amorphous Ta2O5 with 4.7 OH per nm², adsorbed product of the step O-H* + O-AlMe2* → (O)2AlMe* + CH4 (earlier: AlMe3 monomer binds at O-H and loses Me as CH4), coverage 0.79 per nm²
functional: r2SCAN on r2SCAN+rVV10 geometries
remark: one small patch, and a learned potential made the glass; the surface is metastable, as it has a lower form; the product may have lower forms
vacuum level with the adsorbate relative to that of the adsorbate-free surface: 0.44 eV

monoclinic HfO$_2$ (space group P2$_1$/c), substitutional technetium impurity at the hafnium site, charge -2, spin 1/2, about C1 symmetry, nucleus: Tc with 6 O at 2.07 to 2.33 Å, part of the defect and with the most spin
functional: HSE06
remark: transition-metal guests' couplings missed their lab check; the orbital term is left out, and may be large
⁹⁹Tc hyperfine A-tensor eigenvalue with the smallest absolute value: -171 MHz
intermediate-magnitude principal value of the ⁹⁹Tc hyperfine tensor: -380 MHz
⁹⁹Tc hyperfine A-tensor eigenvalue with the largest absolute value: -548 MHz
core-polarisation contribution to the ⁹⁹Tc Fermi contact term: -77.3 MHz

cleavage of CH$_3$CH(CH$_3$)CH$_3$* into CH$_3$CH(CH$_2$)CH$_3$* + H* on a D0₂₃ ZrAl$_3$(110) slab terminated by Al
functional: harmonic transition-state theory on optB88-vdW//rev-vdW-DF2
remark: the same calculation in rev-vdW-DF2 missed its lab check on barriers
200 °C forward rate constant, log10(k/s⁻¹): -2.1
300 °C forward rate constant, log10(k/s⁻¹): 0.3
400 °C forward rate constant, log10(k/s⁻¹): 2.0
lg(k$_{rev}$/s⁻¹) at 300 °C, site-normalised, unit coverages: 1.7
common logarithm of the reaction probability per molecule striking the surface from the gas at 300 °C: -11.2

In-doped GaSb (F-43m, 5.5×10²⁰ cm⁻³, 3.12% of Ga sites substituted), periodic array of neutral dopants, at the undoped r2SCAN+rVV10 lattice, no spin-orbit coupling
functional: LAK on r2SCAN geometries
remark: not checked against measurements
number of free charge carriers in the host bands per impurity atom: 0.00

OH-terminated α-cristobalite SiO$_2$(101) bearing 4.9 single Si–OH groups per square nanometer, Si atom (in a molecule with no bond to the surface; bonded to H, 2 O and C) of intact adsorbed SiHMe(OEt)2, coverage 0.61 per nm²
functional: r2SCAN on r2SCAN+rVV10 geometries
initial-state Bader charge of Si (no core hole): 2.96 e
Bader atomic charge q(Si) in the core-hole final state, hole charge counted: 2.55 e
adsorbate's uptake of Bader electrons in response to core ionisation (overstates the charge transfer): 0.06

amorphous Ga$_2$O$_3$, Ga atom (bonded to 5 O; 3.06 Å from the defect) at interstitial H (charge -1; as a hydroxyl; nearest metals Ga at 2.5 Å, Ga at 2.6 Å, Ga at 3.1 Å, Ga at 3.1 Å and Ga at 3.2 Å)
functional: r²SCAN
remark: such values missed their lab check; a learned potential made the glass; metals trap two of the electrons; includes a lasting rearrangement of the glass
C_Q (e²qQ/h) of ⁷¹Ga: -20.5 MHz
quadrupolar asymmetry: 0.58

corundum (Al$_2$O$_3$), pair made of a substitutional zinc impurity at the aluminum site and a substitutional hafnium impurity at the aluminum site, in its lowest form at each charge
functional: HSE06
remark: not checked against measurements
relaxation volume in charge state 0: 15.7 Å3
dE_f/dε for biaxial strain in the (001) plane, tension positive, q = 0: -444 meV/%
formation energy change per unit tensile strain under [100] uniaxial stress, defect charge 0: -156 meV/%

monoclinic As$_2$Te$_3$, substitutional palladium impurity at the arsenic site, on the 4i site with 6 Te neighbours at a mean 2.87 Å
functional: r2SCAN+rVV10
d$_{min}$(Pd–Te), q = +1: 2.64 angstrom
Pd off-site displacement, q = +1: 0.15 angstrom
d$_{min}$(Pd–Te), q = 0: 2.63 angstrom
Pd off-site displacement, q = 0: 0.13 angstrom

monoclinic ZrO$_2$ (space group P2$_1$/c), substitutional vanadium impurity at the zirconium site, net spin 1 μB at charge +2 and 0 μB at charge +1
functional: r²SCAN
remark: the same atoms are lower as another defect; one charge would lose its carrier to a band; the host also self-traps holes; such energies were too low in their lab check
vertical photoionization energy for hole emission from charge state +2: 0.85 eV

extra rhodium atom in CH$_2$-bridged organosilicate glass (SiCOH) with a CH$_2$ bridge fraction of 0.25, charge 0, mean over cells
functional: r2SCAN+rVV10 on r2SCAN geometries
remark: not checked against measurements; the glass is a bond-switching model
energy barrier to migrate 10 Å from the most stable site: 1.24 eV

breaking of the Si-O bond in a cluster model of SiO$_2$, Si(OSiH$_3$)F$_2$-OSiH$_3$, on reaction with F⁻ in the aqueous phase, 4 further explicit waters, etchant at 1 mol/L, associative path
functional: ωB97M-V/SMD//B3LYP-D4
remark: this method missed its lab check
ΔG(separated reactants → adduct IM3) at 25 °C: 22.3 kJ/mol
ΔG$_{PC}$ relative to isolated reactants (T = 25 °C): -3.5 kJ/mol

SiO$_2$/Si$_{0.5}$Ge$_{0.5}$(001) interface with the Si$_{0.5}$Ge$_{0.5}$ strained to Si, Si dangling bond (backed by two Si and one Ge, a centre of the Pb family) with P in place of the Si near the interface, 0.9 Å into the Si0.5Ge0.5 from interface 1
functional: HISS
remark: one site in one model; shallow levels aren't counted
thermodynamically stable charge state for all Fermi levels in the Si$_{0.5}$Ge$_{0.5}$ gap: 0.00 e